Compound & Symmetry & System & Theory & Remark & Result \\
\hline
4H-SiC & P6$_{3}$mc & Ni atom occupying a Si lattice site (Ni$_{\mathrm{Si}}$), Si(h) site, total magnetization 2 μ_B (q = 0) and 3 μ_B (q = -1) & HSE & such barriers missed their lab check, and real ones can be far lower & Marcus capture barrier (hole capture at charge -1) 0.28 eV \\
polar orthorhombic Hf$_{0.5}$Zr$_{0.5}$O$_{2}$ doped with 3.12% Ca (cation-site basis) with both compensating (1.56%) and uncompensated (3.12%) vacancies on the O sites & - & fully relaxed, single Zr$_{16}$Hf$_{15}$CaO$_{61}$ SQS & HSE & not checked against measurements & mean static permittivity (at fixed strain) 23.5; mean optical permittivity 4.87; static permittivity along the long axis a (at fixed strain) 20.2; static permittivity along b (at fixed strain) 24.8; static permittivity along the polar axis c (at fixed strain) 25.6 \\
hexagonal Ru & P6$_{3}$/mmc & interstitial N diffusion, at the highest-energy saddle point for 3D diffusion, N coordinated by 3 Ru & r²SCAN & - & shortest N-Ru distance 1.84 Å; distance of N from the nearest ideal Ru site 1.55 Å; length of N's hop 1.62 Å \\
gaseous WCl2(NMe2)4 & - & - & PBE0-D3(BJ) & - & dipole moment 6.36 D; HOMO energy -6.03 eV; calculated HOMO-LUMO gap 3.54 eV; zero-point energy 873.9 kJ/mol; standard entropy at 298 K 654 J/(mol K); harmonic wavenumber of the strongest infrared band 992 cm-1 \\